When gaseous CoCp(CO)(N2) (name: carbonyl(cyclopentadienyl)(dinitrogen)cobalt) is calculated with ωB97M-V//ωB97X-D3(BJ) (remark: a ground state's spin is unsure), the ground state multiplicity M is 1. When gaseous WCl4Br⁺ (cation of: bromotetrachlorotungsten) is calculated with ωB97M-V//ωB97X-D3(BJ), the ground state multiplicity M is 1. We ran ωB97M-V//ωB97X-D3(BJ) on gaseous ZrI (name: zirconium monoiodide) (remark: a ground state's spin is unsure) and found that its ground state multiplicity M is 4. When gaseous MoCl4(OEt)⁻ (anion of: tetrachloro(ethoxo)molybdenum) is calculated with ωB97M-V//ωB97X-D3(BJ), the ground state multiplicity M is 3. We ran ωB97M-V//ωB97X-D3(BJ) on gaseous IrOF⁻ (anion of: fluorooxoiridium) and found that its ground state multiplicity M is 2. When gaseous NbFCl2⁺ (cation of: dichlorofluoroniobium) is calculated with ωB97M-V//ωB97X-D3(BJ), the ground state multiplicity M is 2. We ran ωB97M-V//ωB97X-D3(BJ) on gaseous Fe(CO)3(NCMe)⁺ (cation of: (acetonitrile)tricarbonyliron) (remark: a ground state's spin is unsure) and found that its ground state multiplicity M is 4. We ran ωB97M-V//ωB97X-D3(BJ) on gaseous Ti(CH3)Cl2 and found that its multiplicity of the most stable spin state is 2. We ran ωB97M-V//ωB97X-D3(BJ) on gaseous MoO(NMe2)2⁻ (anion of: bis(dimethylamido)oxomolybdenum) and found that its ground state multiplicity M is 2. When gaseous Mo(OMe)⁻ (anion of: methoxomolybdenum) is calculated with ωB97M-V//ωB97X-D3(BJ), the ground state multiplicity M is 5. When gaseous RhCl(NH2) (name: amidochlororhodium) is calculated with ωB97M-V//ωB97X-D3(BJ) (remark: a ground state's spin is unsure), the ground state multiplicity M is 2. We ran ωB97M-V//ωB97X-D3(BJ) on gaseous CoI⁻ (anion of: cobalt monoiodide) (remark: a ground state's spin is unsure) and found that its ground state multiplicity M is 4. When gaseous IrO2F2⁺ (cation of: difluorodioxoiridium) is calculated with ωB97M-V//ωB97X-D3(BJ), the ground state multiplicity M is 1. We ran ωB97M-V//ωB97X-D3(BJ) on gaseous Ir(Me-amd)(CO)⁺ (cation of: carbonyl(N,N'-dimethylacetamidinato)iridium) and found that its ground state multiplicity M is 2. We ran ωB97M-V//ωB97X-D3(BJ) on gaseous MoOCl(OMe)⁺ (cation of: chloro(methoxo)oxomolybdenum) and found that its ground state multiplicity M is 2. We ran ωB97M-V//ωB97X-D3(BJ) on gaseous Cu(NEt2)⁺ (cation of: (diethylamido)copper) and found that its ground state multiplicity M is 2. We ran ωB97M-V//ωB97X-D3(BJ) on gaseous CrOF⁺ (cation of: fluorooxochromium) and found that its ground state multiplicity M is 3. We ran ωB97M-V//ωB97X-D3(BJ) on gaseous Nb(OEt)4⁺ (cation of: tetraethoxoniobium) and found that its ground state multiplicity M is 1. When gaseous Mo(OH)⁻ (anion of: hydroxomolybdenum) is calculated with ωB97M-V//ωB97X-D3(BJ), the ground state multiplicity M is 5. We ran ωB97M-V//ωB97X-D3(BJ) on gaseous PtBr3⁻ (anion of: platinum tribromide) and found that its ground state multiplicity M is 1. When gaseous ReOF3 (name: trifluorooxorhenium) is calculated with ωB97M-V//ωB97X-D3(BJ), the ground state multiplicity M is 3. When gaseous CoMe2⁻ (anion of: dimethylcobalt) is calculated with ωB97M-V//ωB97X-D3(BJ), the ground state multiplicity M is 3. We ran ωB97M-V//ωB97X-D3(BJ) on gaseous MoOBr2⁺ (cation of: dibromooxomolybdenum) and found that its ground state multiplicity M is 2. When gaseous IrClBr2⁺ (cation of: dibromochloroiridium) is calculated with ωB97M-V//ωB97X-D3(BJ) (remark: a ground state's spin is unsure), the ground state multiplicity M is 4.